Q: What does SCAN+rVV10 give for the (100) surface of BeZnS2 (Pna21) (12.4 Å film) (remark: doubtful: it includes the strain energy of another functional's geometry)?
A: The surface formation energy is 0.67 J m-2.

Q: What does r²SCAN give for Mo substituting for Ge in A15 V3Ge (Pm-3n) (1 in 8)?
A: The density of states within about 0.4 eV of the Fermi energy is 1.060 states/eV per atom.